Simulation summary

compound & symmetry & system & functional & remark & result \\
\hline
Ba2As & Fm-3m & - & r2SCAN & - & density of states within about 0.2 eV of the Fermi level 0.615 states/eV per atom; mean Fermi velocity 4.097 10⁵ m/s; Drude plasma energy (mean over directions) 2.732 eV; resistivity times mean free path, ρλ (mean over directions) 30.88 10⁻¹⁶ Ω m² \\
Al4RhIr & C2/m & - & MS0 & - & density of states within about 0.2 eV of the Fermi level 0.196 states/eV per atom \\
Ga4AlAs2Bi3 & Imm2 & constrained to the Ga4AlAs2Sb3 lattice & LDA & - & density of states within about 0.2 eV of the Fermi level 0.025 states/eV per atom \\
Ru2ZrSi2 & I4/mmm & constrained to the ZrNi2Si2 lattice & PBEsol & - & density of states within about 0.2 eV of the Fermi level 0.650 states/eV per atom; Drude plasma energy (mean over directions) 6.157 eV; Drude plasma energy (in the basal plane) 5.615 eV; Drude plasma energy (along c) 7.118 eV; resistivity times mean free path, ρλ (mean over directions) 7.566 10⁻¹⁶ Ω m²; resistivity times mean free path, ρλ (in the basal plane) 8.569 10⁻¹⁶ Ω m² \\
Ta2VB2 & P4/mbm & - & LDA & - & density of states within about 0.2 eV of the Fermi level 0.315 states/eV per atom \\
InZrSeS & R3m & - & optB88-vdW & - & density of states within about 0.2 eV of the Fermi level 0.508 states/eV per atom; mean Fermi velocity 4.307 10⁵ m/s \\
CuAg2Pt & Cmmm & constrained to the PtPd2Cu lattice & HSE06 & - & density of states within about 0.2 eV of the Fermi level 0.259 states/eV per atom; mean Fermi velocity 9.753 10⁵ m/s \\
Zn2La3Si & Cmmm & constrained to the La3Zn2Ga lattice & BEEF-vdW & - & density of states within about 0.2 eV of the Fermi level 0.896 states/eV per atom \\
Au2Ge2BiSb & Pm & - & HSE06 & doubtful: it relaxed to a cell whose proportions differ from the given one's by over 8% & density of states within about 0.2 eV of the Fermi level 0.397 states/eV per atom \\
AlWO4 & Cmmm & (010) biaxial strain, ε = +1.2% & r2SCAN & - & density of states within about 0.2 eV of the Fermi level 0.163 states/eV per atom; energy relative to the unstrained cell 5.306 meV/atom; mean in-plane stress, positive in tension 7.012 GPa \\
CuNiSr2Sb2 & P-6m2 & - & GAM & - & density of states within about 0.2 eV of the Fermi level 0.659 states/eV per atom \\
W3Ti3Ge2Si & P-62m & - & rev-vdW-DF2 & - & density of states within about 0.2 eV of the Fermi level 0.815 states/eV per atom \\
Ga2V3HfC2 & P3m1 & - & r2SCAN+SOC & - & density of states within about 0.2 eV of the Fermi level 0.511 states/eV per atom \\
Bi2In3 & P-3m1 & constrained to the In3Sb2 lattice & SOGGA11 & - & density of states within about 0.2 eV of the Fermi level 0.367 states/eV per atom \\
Cu2NiPt & P4/mmm & - & r2SCAN & - & density of states within about 0.2 eV of the Fermi level 1.046 states/eV per atom; Drude plasma energy (mean over directions) 6.097 eV; Drude plasma energy (in the basal plane) 6.460 eV; Drude plasma energy (along c) 5.297 eV; resistivity times mean free path, ρλ (mean over directions) 7.167 10⁻¹⁶ Ω m²; resistivity times mean free path, ρλ (in the basal plane) 6.262 10⁻¹⁶ Ω m² \\
Ag2Y3Sc & P4/mmm & constrained to the LaY3Ag2 lattice & HSE06 & - & density of states within about 0.2 eV of the Fermi level 0.989 states/eV per atom \\
half-Heusler PtMgSb & - & (110) in-plane biaxial strain of +1%, no out-of-plane cell relaxation & PBEsol & - & density of states within about 0.2 eV of the Fermi level 0.423 states/eV per atom; mean Fermi velocity 7.796 10⁵ m/s; energy relative to the unstrained cell 2.987 meV/atom; mean in-plane stress, positive in tension 2.187 GPa \\
Al2ScLa & Fm-3m & constrained to the LaScZn2 lattice & PBEsol+SOC & - & density of states within about 0.2 eV of the Fermi level 0.435 states/eV per atom; mean Fermi velocity 4.256 10⁵ m/s \\
CrBaF6 & R-3m & 4 GPa & LDA & - & density of states within about 0.2 eV of the Fermi level 0.860 states/eV per atom; spin polarisation near the Fermi level 100 %; largest spin moment on one atom 1.767 μB \\
Sn2AgPd2 & P-3m1 & - & r2SCAN+SOC & - & density of states within about 0.2 eV of the Fermi level 0.289 states/eV per atom \\
ZnIr2Y & R3m & - & WC & - & density of states within about 0.2 eV of the Fermi level 0.675 states/eV per atom; mean Fermi velocity 3.159 10⁵ m/s \\
AlLa3O & Pm-3m & +3.38% [110]/[001] shear strain & sX-LDA & - & density of states within about 0.2 eV of the Fermi level 0.385 states/eV per atom; energy relative to the unstrained cell 3.383 meV/atom; shear stress 1.310 GPa \\
PtWZr6 & I4/mmm & -2.4% [110] uniaxial strain & PBEsol & - & density of states within about 0.2 eV of the Fermi level 1.070 states/eV per atom; energy relative to the unstrained cell 5.251 meV/atom; uniaxial stress, positive in tension -3.527 GPa \\
Al4Ru5Ta & P4/mmm & - & TPSS & - & density of states within about 0.2 eV of the Fermi level 0.592 states/eV per atom \\
α′-InAg3 & - & - & AM05 & - & density of states within about 0.2 eV of the Fermi level 0.295 states/eV per atom; mean Fermi velocity 12.24 10⁵ m/s \\
CuAuBa2 & Amm2 & - & PBEsol & - & density of states within about 0.2 eV of the Fermi level 0.730 states/eV per atom; mean Fermi velocity 4.250 10⁵ m/s; shear modulus (Hill average) 12.47 GPa; Young's modulus (Hill average) 32.37 GPa; Drude plasma energy (mean over directions) 3.632 eV; resistivity times mean free path, ρλ (mean over directions) 18.00 10⁻¹⁶ Ω m² \\
AlCo2La2Si & P4mm & - & PBEsol+SOC & - & density of states within about 0.2 eV of the Fermi level 0.693 states/eV per atom \\
W2Ta5 & R-3m & - & WC & - & density of states within about 0.2 eV of the Fermi level 0.971 states/eV per atom \\
trigonal BaSi2 & - & (0001) biaxial strain, ε = -0.75% & r2SCAN+D3(BJ) & - & density of states within about 0.2 eV of the Fermi level 0.295 states/eV per atom; mean Fermi velocity 5.929 10⁵ m/s; energy relative to the unstrained cell 1.232 meV/atom; mean in-plane stress, positive in tension -1.089 GPa \\
HfZrPd2 & Pmmm & - & HISS & - & density of states within about 0.2 eV of the Fermi level 0.577 states/eV per atom; mean Fermi velocity 5.491 10⁵ m/s; shear modulus (Hill average) 24.05 GPa; Young's modulus (Hill average) 68.46 GPa; Poisson's ratio (Hill average) 0.423; longitudinal speed of sound in a polycrystal 4.090 km/s \\
Sn2C3Si3 & R3m & - & PBEsol & - & density of states within about 0.2 eV of the Fermi level 0.240 states/eV per atom \\
SnSe & P3m1 & constrained to the GeSe lattice & HSE06 & - & density of states within about 0.2 eV of the Fermi level 0.085 states/eV per atom \\